Calculated properties

1. NaGa6Al2TaN10 [R3m]: HSE06 hybrid DFT calculated bandgap 0.5 eV
2. CsKNaBP2 [P4/nmm]: HSE06 with spin-orbit coupling calculated bandgap 2.6 eV
3. Ti4Nb2AgHg [Pmmm]: r²SCAN+rVV10 calculated bandgap 0.0 eV
4. Hf2B2O7 [P21/m]: HSE06, of the electrons alone, at long wavelengths Δn 0.069, refractive index (RI) 1.920
5. D0c Pt3Al: r2SCAN meta-GGA mean atomic volume 15 Å3/atom
6. Cu3Se [I-43d]: r2SCAN meta-GGA ρ 7.61 g/cm³, formation energy with respect to competing phases 202 meV atom⁻¹, cohesion energy 3.47 eV atom⁻¹, N(EF) 0.35 per eV per atom
7. Sr4ON2 [P2/m]: r2SCAN meta-GGA (remark: the magnetic order is undecided) largest local moment 0.22 Bohr magnetons, μ_0M_s 0.00 T, Fermi-level spin polarization magnitude 86 %, energy advantage of parallel spin alignment over the best alternative arrangement 2 meV per magnetic atom
8. W8SnBi [I4mm]: r²SCAN+rVV10 magnetic moment 0.0 Bohr magnetons per atom
9. Ti3Ge7WTcF32 [Cm]: r²SCAN+U+rVV10 ρ 4.01 g/cm³, formation energy with respect to competing phases 66 meV atom⁻¹
10. tetragonal BaWO4: r2SCAN meta-GGA bulk modulus B0 63 GPa [experimental value: bulk modulus = 57 GPa]
11. K2HgCdF6 [P21/c], (100) surface: r²SCAN+rVV10 surface formation energy 0.5 J/m^2
12. LaB2C [Pbam]: r2SCAN meta-GGA ρ 5.81 g/cm³, formation energy with respect to competing phases 77 meV atom⁻¹, cohesion energy 6.45 eV atom⁻¹, N(EF) 0.20 per eV per atom
13. MoOsSi [Pnma]: r2SCAN meta-GGA magnetic moment 0.0 Bohr magnetons per atom
14. Zr2Nb3AlGeSi2 [Pnma], (101) surface: r2SCAN meta-GGA (remark: on (101), C next to Nb and Zr, H to Al and Nb) EFS(CH4 dissociation, adjacent fragments, r²SCAN) -0.90 eV
15. orthorhombic Y2W3O12 [Pbcn], (100) surface: r2SCAN meta-GGA valence band maximum below the vacuum level 8.2 eV
16. Mo4Al3B4 [Immm]: r2SCAN meta-GGA ρ 6.71 g/cm³, formation energy with respect to competing phases 103 meV atom⁻¹, cohesion energy 5.66 eV atom⁻¹, N(EF) 0.30 per eV per atom